Computed values

Crystal & System & Theory & Remark & Result \\
\hline
hydroxylated monoclinic HfO$_2$($\bar{1}$11) with 2.3 × 10¹⁴ terminal and 2.3 × 10¹⁴ bridging OH cm⁻², after adsorbing 0.8 × 10¹⁴ HCl cm⁻² & 1.31 nm² cell & r²SCAN+rVV10 & - & average Bader charge, before surface modification, on surface Hf atoms that receive 1 added Cl 2.72 e; mean Bader charge of surface Hf bonded to 1 added Cl, after modification 2.72 e; initial mean bond distance to back-bonded O neighbours, intact bonds, for surface Hf that takes up 1 added Cl 2.113 Å; mean interatomic distance along intact Hf–O back bonds in the modified surface, for surface Hf binding 1 added Cl 2.168 Å \\
hydroxyl-covered β-Ga$_2$O$_3$(010) (terminal OH: 5.8/nm², bridging OH: 5.8/nm²) after an uptake of 1.5 HCl/nm² & 1.37 nm² cell & r²SCAN+rVV10 & - & average Bader charge, before surface modification, on surface O atoms that receive 1 added H -1.27 e; mean Bader charge of surface O bonded to 1 added H, after modification -1.24 e \\
originally adsorbate-free amorphous InGaZnO$_4$ following an uptake of 12.0 HBr per nm² & 1.16 nm² cell & r²SCAN+rVV10 & a rebuilt layer, which a real surface needn't reach; one patch of a glass that a learned potential made & mean Bader charge on the unmodified surface, lifted Ga bonded to 1 added Br 1.89 e; Bader charge after modification (mean), lifted surface Ga bonded to 1 added Br 1.81 e; mean bond length before surface treatment for the retained back bonds to oxygen of a lifted surface gallium atom binding 1 added Br 1.867 Å; mean intact Ga–O back-bond length after modification for a raised surface Ga atom bound to 1 added Br 1.876 Å \\
initially bare Cu(110), after adsorbing 2.8 Cl per nm² & 0.72 nm² cell & r²SCAN+rVV10 & - & average Bader charge, before surface modification, on surface Cu atoms that receive 1 added Cl 0.00 e; mean Bader charge of surface Cu bonded to 1 added Cl, after modification 0.22 e; pre-modification average Cu–Cu back-bond distance (bonds that remain unbroken) at surface Cu sites that bind 1 added Cl 2.474 Å; avg. Cu-Cu back bond length, modified surface, intact bonds, surface Cu with 1 added Cl 2.516 Å \\